Crystal; Symmetry; Functional; Remark; Result
TaPt2Cu; Pmmn, orthorhombic; r2SCAN; -; mean interband ε2 from 800 to 2500 nm 21
RbCoCrF6; C2/m, monoclinic; r2SCAN+U shifted to the HSE06 gap; -; "onset of direct absorption at 1 per μm 3.94 eV; calculated onset above band gap 0.20 eV; onset of direct absorption at 10 per μm 7.18 eV; direct absorption at 589 nm 0.00 per μm; efficiency of an ideal solar cell 0.5 μm thick by direct absorption 0.1 %"
MnNiRhIn; F-43m; r2SCAN; -; "magnetisation 1.00 T; spin polarisation at Fermi level 38 %"
NiAuBi3; P21/m, monoclinic; r2SCAN+rVV10; -; "electrons per atom (filled shells, Bi 6p) 3.2; band centre from the Fermi level (filled shells, Bi 6p) -3.33 eV"
Th3SnN3; C2/m, monoclinic; r2SCAN; -; "shear modulus 45.1 GPa; Young's modulus 119 GPa; Poisson ratio 0.31; density 9.24 g/cm³; hydrostatic bulk modulus 106 GPa; universal anisotropy index 0.23"
In4Sn; C2/m; r2SCAN; -; "width of hyperbolic range 0.00 eV; mean interband ε2 from 800 to 2500 nm 65"
ZnSnF4; C2/c; r2SCAN; -; "nearest neighbours (Zn–F) 1.99 Å; nearest neighbours (Sn–F) 2.17 Å"
Pr8B7Cl7; P-1, triclinic; r2SCAN; -; "elastic constant (C11) 143 GPa; elastic constant (C12) 36.5 GPa; elastic constant (C13) 20.0 GPa; elastic constant (C22) 92.4 GPa; elastic constant (C23) 23.6 GPa; elastic constant (C33) 104 GPa"
Sr4Ca4CuCo7O24; Cm, monoclinic; r2SCAN+U; -; net magnetic moment 0.47 μB/atom
Sr2MgCu4Si3; P-4m2, tetragonal; r2SCAN; -; "interband ε2 (3 eV) 9.6; interband ε2 (5 eV) 6.4"
C16H28Cu4I4N4O2S2; P-1, triclinic; r2SCAN+rVV10; -; "electrons per atom (filled shells, C 2p) 2.8; band centre from the valence band top (filled shells, C 2p) -6.64 eV; electrons per atom (filled shells, O 2p) 4.7; band centre from the valence band top (filled shells, O 2p) -4.16 eV; electrons per atom (filled shells, S 3p) 3.9; band centre from the valence band top (filled shells, S 3p) -4.94 eV"
EuPtGe; P213; r2SCAN; metallic, and in good metals electrons carry most of the heat; "bulk over shear modulus 4.20; longitudinal sound speed 3.32 km/s; transverse sound speed 1.41 km/s; mean sound speed 1.60 km/s; Debye temperature 167 K; minimum lattice thermal conductivity 0.42 W/(m K)"